DFT results

With PBEsol, we obtain for Co$_2$La$_5$Te (Fmmm) a D(E) averaged from about 0.4 eV below to about 0.4 eV above E$_F$ of 1.075 states/eV per atom.
Calculations on the point defect Ni$_\text{Zn}$ in Ga$_3$Zn$_3$Hf (R$\bar{3}$m) (doped with 16.7% nickel) with PBEsol yield a D(E) averaged from about 0.4 eV below to about 0.4 eV above E$_F$ of 0.468 states/eV per atom.
With r2SCAN, we obtain for a (100) slab of W$_4$Nb (C2/m) (19.4 Å thick film) a surface energy γ of 3.75 J m⁻².
Calculations on the point defect Mn$_\text{Zn}$ in kesterite ZnCu$_2$GeS$_4$ (1 of 5 replaced) with r2SCAN yield a total spin moment m$_s$ of the cell of 5 Bohr magnetons and a maximum local spin moment of 4.248 Bohr magnetons.
Calculations on Bi$_5$InCa$_2$ (I4/mmm) with optB88-vdW yield a D(E) averaged from about 0.4 eV below to about 0.4 eV above E$_F$ of 0.515 states/eV per atom.
With HSE06, we obtain for a (110) slab of RhNbSb (F$\bar{4}$3m) (4.3 Å thick film) (remark: doubtful: it includes the strain energy of another functional's geometry) a surface energy γ of 1.31 J m⁻².
With r2SCAN, we obtain for the neutral point defect Va$_\text{Ba}$ (site 1 of 2) in 1:2 ordered perovskite Ta$_2$CoBa$_3$O$_9$ (30 atoms per supercell, pure elements as reference) an E$_{form}$ of 7.51 eV.
Calculations on AlYLaMg (F$\bar{4}$3m) with MACE-MPA-0 (machine-learned potential) (remark: without LO-TO splitting) yield a highest Γ-point phonon frequency of 205 1/cm.
With HSE06, we obtain for Pb substituting for Si (site 2 of 2) in CaZrMn4Si4 (P4/mmm) (1 in 16) (remark: doubtful: the average over energy may be far from the value at the Fermi level itself, and can even change the other way) a spin polarisation near the Fermi level of -25.11 %.
With PBEsol+DMFT, we obtain for the point defect F$_\text{O}$ (site 2 of 2) in AlCrIn$_2$O$_6$ (R3) (doped with 8.33% fluorine) (remark: doubtful: the run may have ended in a false, metastable or unconverged electronic or spin state) a largest lasting magnetic moment of any d shell in the paramagnetic regime of 2.931 Bohr magnetons and a largest instantaneous d-shell magnetic moment of 3.047 Bohr magnetons.
Calculations on SnBe$_2$GeP$_4$ (I$\bar{4}$) with HSE12s yield a harmonic average of the effective mass of holes over crystal directions of 0.256 m_0.
With HSE06, we obtain for the point defect Cu$_\text{Co}$ in CoHfSi (P4/nmm) (1 of 8 replaced) a D(E) averaged from about 0.4 eV below to about 0.4 eV above E$_F$ of 0.394 states/eV per atom.
Calculations on a (10$\bar{1}$0) slab of In$_4$Ag$_2$PdBa (R$\bar{3}$m) (4.0 Å thick film) with r2SCAN yield an avg. NN distance r$_{NN}$ of 2.814 angstrom, a height difference between the highest and lowest nuclei in the film of 5.051 angstrom and a smallest interatomic separation of 2.626 angstrom.
Calculations on Bi$_2$GaZr$_5$Hf (Amm2) with r2SCAN yield an E$_f$ of -0.52 eV atom⁻¹.
Calculations on a (110) slab of IrNb$_8$ (I4/mmm) (13.7 Å thick film) with HSE12s yield a calculated band gap E$_g$ of 0.00 eV.
With LDA, we obtain for a (100) slab of SnNi$_3$ (I4/mmm) (5.6 Å thick film) (remark: doubtful: it includes the strain energy of another functional's geometry) a surface energy γ of 2.09 J m⁻².
Calculations on Sc2AsS (R-3m) with r²SCAN+D3(BJ)-ATM yield a cell volume per atom of 18.9 A^3/atom.
Calculations on the point defect Zn$_\text{Mn}$ in Cu3Au-type Ni$_3$Mn (1 of 8 replaced) with r2SCAN yield a substitution energy of 0.44 eV.
With LDA, we obtain for Ag substituting for Pt in BaTiPt (P4/nmm) (1 in 8) (remark: doubtful: it includes the strain energy of another functional's geometry) a substitution energy of 2.33 eV.
Calculations on a (010)-oriented film of YbF$_3$ (around 10 angstroms thick, outermost fluorine swapped out for bromine) with r2SCAN (remark: doubtful: the result may owe much to the strain of another method's geometry; 4f levels left out) yield an E$_{vac}$ − E$_{CBM}$ of 5.44 eV.
With GW (G₀W₀@r²SCAN), we obtain for a neutral In-on-Al antisite in InAlSe3 (Cmc21) (30-atom cell) a calculated maximum gap around the Fermi energy of 1.974 eV and a calculated HOMO-LUMO gap of 1.974 eV.
With PBEsol, we obtain for CuBaSF (P4/nmm) a cell volume per atom of 18.2 A^3/atom.
Calculations on the point defect Br$_\text{B}$ in V$_3$B$_2$ (P4/mbm) (1 of 12 replaced) with HSE06 yield a substitution energy of 5.42 eV.
With GAM, we obtain for a (100) slab of In$_5$AsSb$_4$ (I$\bar{4}$) (10.2 Å thick film) (remark: doubtful: the cells may differ in a second way, such as a distortion that only some of them made, so their differences needn't come from the stated change) a valence band maximum below the vacuum level of 4.63 eV.
Calculations on the (010) surface of TiTaW2 (Imm2) (4.5 Å film) with PBEsol+DMFT yield a largest lasting magnetic moment of any d shell in the paramagnetic regime of 0.188 Bohr magnetons, a largest instantaneous d-shell magnetic moment of 1.606 Bohr magnetons and an effective mass enhancement of 1.070.
Calculations on the point defect Zr$_\text{Nb}$ (12-fold site) in Nb$_5$Se$_4$ (I4/m) (1 of 15 replaced) with r2SCAN yield an a of 9.977 angstrom, a cell parameter along the c axis of 3.454 angstrom, an average distance from the dopant site to its 12 nearest neighbors of 2.909 angstrom and an atomic volume change ΔΩ/Ω$_0$ of 0.848 %.
Calculations on the (10-10) surface of Zr2Fe3Si (P63/mmc) (4.3 Å film) with HSE06 yield a net magnetic moment μ of 1.27 μ_B/atom.
Calculations on a (100) slab of Sn$_2$ZnY (P4/nmm) (4.3 Å thick film) with HSEsol yield a D(E) averaged from about 0.2 eV below to about 0.2 eV above E$_F$ of 0.629 states/eV per atom.
With HSE06, we obtain for the point defect Y$_\text{La}$ (next to 1 Bi, 3 Sb and 2 Te) in BiLa$_6$Sb$_3$Te$_2$ (P$\bar{1}$) (1 of 18 replaced) a D(E) averaged from about 0.4 eV below to about 0.4 eV above E$_F$ of 0.304 states/eV per atom.
With vdW-DF-cx, we obtain for Cd substituting for In (10-fold site) in BaIr2In9 (P6/mmm) (1 in 18) (remark: doubtful: it includes the strain energy of another functional's geometry) a substitution energy of -0.04 eV.
Calculations on SnZrHf$_2$Se$_8$ (P2/m) with optB88-vdW yield a D(E) averaged from about 0.4 eV below to about 0.4 eV above E$_F$ of 0.217 states/eV per atom.
Calculations on a (010) slab of BeCs$_2$O$_2$ (C2/m) (8.8 Å thick film) with HSE06 yield a calculated band gap E$_g$ of 2.81 eV.